tetragonal ZnCuV (I4mm, #107) | r2SCAN | states at the Fermi level per eV per atom of its element (V 3d): 0.82 | states at the Fermi level per eV per atom of its element (Cu 3d): 0.099 | states at the Fermi level per eV per atom of its element (Zn 3d): 0.010